Crystal	Space group	Case	Functional	Electronic DOS in a window of about ±0.4 eV centered on the Fermi energy [states/eV per atom]
Ti2Si3	Fmmm, no. 69	scandium atom occupying a titanium lattice site (11-fold site), substitution level 1/12	DFT (LDA)	0.374
β-Ti3Au	-	hafnium atom occupying a gold lattice site, substitution level 1/8	DFT-HSE06	0.733